DFT results

compound  symmetry  system  theory  remark  result
amorphous In-Ga-Zn oxide (In:Ga:Zn = 2:1:2)  -  In atom (bonded to 5 O; to 6 O without the defect; 2.42 Å from the defect) at an O vacancy (charge +2; the missing O was bonded to 2 In and 1 Zn; nearest metals In at 2.1 Å, In at 2.4 Å, Zn at 2.7 Å, Ga at 3.1 Å and Zn at 3.4 Å)  DFT-r2SCAN  not checked against measurements; a learned potential made the glass; without the cell's charged background, about 0.2 eV higher per unit of positive charge; with the core hole its sign may differ  In 1s BE shift (initial state only) vs. mean In BE of the defect-free film 0.44 eV; In 1s binding energy shift in the initial-state approximation, relative to the same atom without the defect 0.72 eV
Al2SiO5 on GaN(0001)  -  O atom (bonded to 3 Al at 1.76 to 1.95 Å; 2.7 Å into the amorphous Al2SiO5 from the interface at the Ga face (0001) of GaN) in a stack  DFT-HSE06  one small model of the interface  IAO-derived net atomic charge q(O) in the ground state -0.92 e
single ruthenium adatom at a B step with a triangular microfacet on Ru(0001), with Si in every third edge site  -  -  RPBE  functionals disagree on its spin; the added element's arrangement is assumed  ΔE(terrace → step foot) -0.304 eV
the reaction SiH3CH3* → CH3* + SiH3* on Ni/Si-terminated NiSi(111)  -  -  harmonic transition-state theory on RPBE//rev-vdW-DF2  -  log10 of the reverse rate constant in s⁻¹ at 300 °C, per site at unit coverages -11.0; log10 of the reaction probability per gas-surface collision at 300 °C -17.9
product complex for the gas-phase ligand-exchange reaction ZrCl4 + Si2H6 → ZrHCl3 + SiH3SiH2Cl  -  singlet state  r2SCAN-D4//ωB97X-D3(BJ)  not checked against measurements  enthalpy at 298 K with respect to the infinitely separated reactants 95.0 kJ mol⁻¹
clean W(110) surface  -  O atom (in MoO2; bonded to Mo, and to 3 W of the surface; one of 2 alike) of the adsorbed product of the step MoO2Cl* → MoO2* + Cl* (earlier: MoO2Cl2 dissociates at its bond to Cl), surface coverage 0.88 nm⁻²  r2SCAN+rVV10  the product may have lower forms  O-Mo bond distance 2.17 Å; shortest adsorbate–surface O–W distance 2.10 Å; longest adsorbate–surface O–W bond 2.19 Å; height h above the top non-H atom of the adsorbate-free slab 1.4 Å
rutile TiO2 with 1 Ca for Ti and 2 F for O in 8 formula units  -  lowest arrangement found, stress-free, space group P1  r2SCAN+rVV10  not checked against measurements  avg. bond distance for Ca 2.195 Å; shortest bond distance involving calcium 2.128 Å; Ca-site ECoN 5.9; maximum displacement of calcium atoms from their ideal sites 0.15 Å; avg. bond distance for Ti 1.938 Å; shortest bond distance involving titanium 1.775 Å
single Mo adatom at an Ge-substituted close-packed step of Mo(110), with every second edge atom replaced by Ge  -  -  transition-state theory on RPBE with r2SCAN+rVV10's prefactor  the same calculation in r2SCAN+rVV10 missed its lab check on barriers; the adatom is metastable, as it's lower once it enters or rearranges the surface; the added element's arrangement is assumed  ledge-diffusion hop rate per path along the step bottom at 25 °C 42 s⁻¹; ledge-diffusion hop rate per path along the step bottom at 100 °C 6300 s⁻¹; ledge-diffusion hop rate per path along the step bottom at 250 °C 1.9e+06 s⁻¹; ledge-diffusion hop rate per path along the step bottom at 400 °C 4.6e+07 s⁻¹
gas-phase dissociative ionization e⁻ + Ge(dmamp)2 → Ge(dmamp)⁺ + dmamp + 2 e⁻  -  dmamp: 1-dimethylamino-2-methyl-2-propoxo  B2GP-PLYP-D3(BJ)//ωB97X-D3(BJ)  not checked against measurements  thermodynamic energy threshold E_thr at 0 K 9.38 eV
SiMe4 adsorbed on fluorinated α-Al2O3(0001), with 15.3 bridging F per nm²  -  molecularly adsorbed at 0.73 per nm²  ωB97M-V//r2SCAN+rVV10  not checked against measurements  adsorption energy (negative if bound) -0.31 eV
the aqueous cleavage of the Si-N bond of Si(NH2)2F-NH2 (a cluster model of silicon nitride) by F⁻  -  3 further explicit waters, etchant at 1 mol/L, associative path  PBE0-D3(BJ)/SMD//B3LYP-D4  this method missed its lab check; the change with temperature is unreliable; ωB97M-V's Si-N barriers are far below those from measured etch rates  base-10 logarithm of the per-bond Eyring rate in s⁻¹ at 80 °C and an etchant concentration of 1 mol L⁻¹ -1.0
gaseous FeCpCl(CO)  -  name: carbonylchloro(cyclopentadienyl)iron  ωB97M-V//ωB97X-D3(BJ)  a ground state's spin is unsure  E(cation, optimized) − E(cation, neutral geometry) -0.31 eV; anion relaxation energy (E_relaxed − E_neutral geometry) -0.25 eV
polar orthorhombic (Pca21) HfO2 with Si on 6.25% of the cation sites  -  (111) film at 0% biaxial strain, one quasi-random Hf30Si2O64 cell  DFT-PBEsol  not checked against measurements  lattice parameter a 5.278 Å; lattice parameter b 4.978 Å; lattice constant c 5.006 Å
Rh(cyclo[CH2CH2CHCHCH2CHCHCH])(EtCp) adsorbed on Rh(211)  -  -  rev-vdW-DF2  this method missed its lab check; some starts fell apart, so it may be short-lived  E_form (ref. Rh(s), CH4(g), H2(g)) 11.29 eV
amorphous phosphosilicate with a 1:8 phosphorus-to-silicon atom ratio (represented by Si32P4O74)  -  reaction P-O + HCl → P-Cl + H-O of one molecule with one P-O bond, at one 1.58 Å bond picked for a low product, with the attacked P bonded to 4 O, and the leaving O to 1 P and 1 Si at an angle of 143° to the bond, in the product  r2SCAN+rVV10  the glass is a bond-switching model  attacked-P Bader charge 3.56 e; leaving O Bader charge -1.48 e; Bader charge of the chlorine from the molecule -0.61 e; atoms-in-molecules (AIM) net charge of the transferred hydrogen 0.68 e
aqueous reaction Si(NH2)2(OH)-N(SiH3)2 + HF + H3O⁺ (Si–N cleavage, silicon nitride cluster model)  -  3 more waters included explicitly, 1 mol dm⁻³ etchant with its components already associated, proceeds associatively  r2SCAN-D4/SMD//B3LYP-D4  this method missed its lab check; probably overstates the barrier, as another protonated group would leave first; ωB97M-V's Si-N barriers are far below those from measured etch rates  Δ‡G at 25 °C (greatest increase from the reactants or any preceding local minimum) 32.1 kJ mol⁻¹; log10(k_Eyring/s⁻¹) per bond at 25 °C with 1 mol/L pre-associated etchant 7.2
a free-standing (-101) film of 8 cation layers cut from monoclinic (P21/c) ZrO2  -  bare  HSE06 on r2SCAN+rVV10 geometries  this method missed its lab check; the k-mesh can miss a band edge  ionisation potential from the bulk valence band maximum averaged over the two faces 7.34 eV
gas-phase dissociation Ru(allyl)Br(CO)2 → Ru(allyl)Br(CO) + CO  -  -  B2GP-PLYP-D3(BJ)//ωB97X-D3(BJ)  not checked against measurements  BDE at 0 K 1.21 eV
amorphous SiO2 with 4.1 Si-CH3 per nm²  -  C atom (in C11H20O2; bonded to 3 H and C; one of 6 alike) of reacted 2,2,6,6-tetramethyl-3,5-heptanedione (enol) (turned into C12H23O2 (with CH3 from the slab, on Si)), coverage 0.34 per nm²  HSE06 ΔSCF on r2SCAN+rVV10 geometries  not checked against measurements; one small patch, and a learned potential made the glass; other products may be lower  core-level C 1s binding-energy shift (relative to C bonded to 3 H and C in gaseous Hthd, 1.54 Å from its heavy neighbour) -1.09 eV
Pca2₁ HfO2 with 6.25% Gd on cation sites, compensated by vacancies on 1.56% of O sites  -  (111) film, ε_xx = ε_yy = -2%, single SQS cell (Hf30Gd2O63)  r2SCAN+rVV10  not checked against measurements  average clamped static dielectric constant 20.3; static dielectric constant normal to the film at fixed strain 21.4; mean electronic dielectric constant 4.70; long-axis (a) static dielectric constant, strain-clamped 18.0; κ along b (static, fixed strain) 21.3; static relative permittivity ε_r along the polar c-axis at constant strain 21.6
the gas-phase ion-pair formation e⁻ + CF2ClI → CF2Cl⁺ + I⁻ + e⁻  -  -  B2GP-PLYP-D3(BJ)//ωB97X-D3(BJ)  not checked against measurements  thermodynamic energy threshold E_thr at 0 K 7.59 eV
bulk solid phase of ZrF4  C2/c  etch reaction ZrF4(s) + HCOOH(g) → ZrF3(HCOO)(g) + HF(g)  ωB97M-V//r2SCAN+rVV10  only r2SCAN+rVV10 has a lab check's verdict  overall reaction energy per removed atom 2.83 eV
gas-phase dissociative electron attachment e⁻ + AlMeF2 → AlMeF + F⁻  -  -  ωB97M-V//ωB97X-D3(BJ)  not checked against measurements  thermodynamic energy threshold E_thr at 0 K 3.50 eV
AlN:B (4.17 cat%), layered hexagonal structure with the layers fixed flat  -  ε_xx = ε_yy = +2% referred to the wurtzite phase's (0001) plane, one SQS realization, Al46B2N48  DFT-r2SCAN  not checked against measurements  ΔE vs. wurtzite film 299.5 meV per formula unit